Calculated properties

- cubic ordered Ga0.25Al0.75P [P-43m], Ni_Ga, atomically ordered alloy: DD-RSH-CAM nearest-neighbour Ni–P distance, charge state 0 2.38 Å, displacement of Ni from the lattice site in charge state 0 0.04 Å, nearest-neighbour Ni–P distance, charge state -1 2.39 Å, displacement of Ni from the lattice site in charge state -1 0.09 Å
- alpha-AlF3 [R-3c], interstitial Mn, in the growth that favours it most, with chemical potentials relative to the elements of 0 eV for Mn: r2SCAN with HSE06 band edges (remark: a lower state may be missing; an unsure finite-size correction; not checked against measurements) formation energy (charge +2, Fermi level at VBM) -9.90 eV, formation energy (charge -3, Fermi level at VBM) 37.01 eV, formation energy with the Fermi level at midgap 0.61 eV
- monoclinic ZrO2 [P21/c], C on O's site next to La on Zr's site, charge 0, at a 4-fold site of O, C1 symmetry: PBEsol at r2SCAN's lattice d(C–O) at the defect 1.388 Å
- gas-phase abstraction Ti(N(CH3)2)2Cl2 + SiH3 → Ti(N(CH3)2)2Cl + SiH3Cl: transition-state theory with Eckart tunneling on PBE0-D3(BJ)//ωB97X-D3(BJ) (remark: not checked against measurements; overstated, as the saddle lies below the reactants) log10(k∞/cm³ molecule⁻¹ s⁻¹) at 100 °C -14.6, log10(k∞/cm³ molecule⁻¹ s⁻¹) at 200 °C -14.6, log10(k∞/cm³ molecule⁻¹ s⁻¹) at 300 °C -14.5, log10(k∞/cm³ molecule⁻¹ s⁻¹) at 400 °C -14.5
- amorphous In-Ga-Zn-O (In:Ga:Zn = 5:1:6), In atom (bonded to 6 O; 3.34 Å from the defect) at two interstitial H from a split H2 (charge 0; as one H on metal and a hydroxyl; the metals nearest to either H are Zn at 1.7 Å, Zn at 1.8 Å, In at 2.7 Å, Zn at 2.7 Å and Zn at 2.7 Å): LAK on r2SCAN geometries (remark: such values missed their lab check, which had only other elements; a learned potential made the glass) C_Q(¹¹⁵In) 153 MHz
- Si-site C complexed with F in the vicinity of the interface between SiO2 and basal-plane 4H-SiC, distance from interface 1 0.8 Å, within 4H-SiC, (0001) Si-face in contact with SiO2: HSE06 (remark: one site in one model; not checked against measurements) dissociation energy for release of a free F atom, defect charge q = 0 in both initial and final states 4.95 eV, dissociation energy for release of a free F atom, defect charge q = -1 in both initial and final states 3.91 eV, F binding energy Eb (free-atom reference, positive if bound, EF at 4H-SiC midgap) 4.95 eV, BE w.r.t. free F atom (positive = bound, EF at 4H-SiC CB edge) 4.66 eV
- SiHF on Si-terminated HfSi(210) (b < c < a setting): rev-vdW-DF2 Bader net charge Q_ads -0.50 e, adsorbate-induced work function change, one adsorbate per 1.07 nm² 0.05 eV, upper end of the adsorbate's harmonic vibrational spectrum 2085 1/cm
- ferroelectric LiNbO3 [R3c], Re on Li's site, in the growth that favours it most, with chemical potentials relative to the elements of 0 eV for Re and -2.56 eV for Li: r2SCAN with HSE06 band edges (remark: not checked against measurements) formation energy (charge +4, Fermi level at VBM) -11.43 eV, formation energy (charge +3, Fermi level at VBM) -8.89 eV, formation energy (charge +2, Fermi level at VBM) -5.40 eV, formation energy (charge +1, Fermi level at VBM) -1.61 eV, formation energy (charge 0, Fermi level at VBM) 2.03 eV, formation energy with the Fermi level at midgap -1.37 eV
- cubic ZnSe (zinc monoselenide) [F-43m], under uniaxial tension along [110], all other stress components relaxed: r2SCAN energy relative to the unstrained structure at 30% tensile strain 268.7 meV/atom, energy relative to the unstrained structure at 32.5% tensile strain 295.6 meV/atom, energy relative to the unstrained structure at 35% tensile strain 321.3 meV/atom
- Al(C2H5)2I adsorbed on Al/Cu-terminated η2-CuAl(001) (axes b < c < a): RPBE//rev-vdW-DF2 (remark: the same calculation in rev-vdW-DF2 missed its lab check on binding energies) ΔG_ads (harmonic approximation, 200 °C, 10 Pa) 0.71 eV, ΔG_ads (harmonic approximation, 300 °C, 10 Pa) 1.00 eV, ΔG_ads (harmonic approximation, 400 °C, 10 Pa) 1.28 eV
- free-standing Hf0.5Zr0.5O2 slab (parent phase: tetragonal P42/nmc, orientation: (110), cation layers: 6), planes indexed in a 3.6 × 3.6 × 5.2 Å lattice, alternating hafnium and zirconium planes, 2 F replacing oxygen at each of 2 site(s) per 26 Å² per face: LDA on r2SCAN+rVV10 geometries (remark: not checked against measurements; the bare film is only metastable; it may have no barrier to the lower form; only metastable) E_sub per substitution of 2 F for one O on the pristine slab, using HF and producing H2O (negative when energetically favoured) -2.943 eV
- a bilayer of GaSe-type Ga2SeTe (Te-Ga-Ga-Se from the bottom) on SnSe2 in AbC AbbA stacking, sites lettered from the bottom, anions in capitals, strained to a common lattice: optB86b-vdW (remark: not checked against measurements; rough, as the gap is nearly or fully closed; sensitive to the choice of valence shells) van der Waals gap (distance between facing atomic planes) 3.142 Å
- zinc-blende indium monophosphide [F-43m], H_i–B_In center, charge -1, atom: B with 1 H at 1.21 Å and 3 P at 2.05 Å, part of the defect: r2SCAN ΔSCF (remark: such values missed their lab check, which had only other elements; one k-point can split like atoms by about 0.3 eV) ΔEB(B 1s) relative to B_In (q = 0) -1.20 eV, initial-state component of the B 1s XPS chemical shift, referenced to boron substituting for indium in the 0 charge state -1.37 eV, core-hole screening contribution to the B 1s binding-energy shift with respect to substitutional B_In with charge 0 0.17 eV
- the gas-phase dissociative electron attachment e⁻ + ZrCl2(OiPr) → ZrCl2⁻ + OiPr: CCSD(T)//ωB97X-D3(BJ) (remark: not checked against measurements) reaction threshold energy from thermochemistry at 0 K 3.95 eV
- clean Ge(001)-(2×1) apart from the reaction site, reaction F* + H* → HF(g) (recombinative desorption) at neighbouring atoms of two dimers in one row (Ge-F and Ge-H), 2.56 nm² slab cell: RPBE//r2SCAN+rVV10 (remark: r2SCAN+rVV10 missed its lab check on barriers) Ea 1.47 eV, reverse barrier height with respect to the products in their adsorbed state 0.55 eV
- wurtzite ZnS containing 33.3 at.% magnesium relative to total cations, zero stress, single Zn32Mg16S48 SQS, monodomain state: PBEsol (remark: not checked against measurements) piezoelectric tensor component d33 5.0 pm/V, piezoelectric tensor component d31 -2.7 pm/V, piezoelectric tensor component d15 -6.5 pm/V, d33,f (clamped film, along c) 2.97 pm/V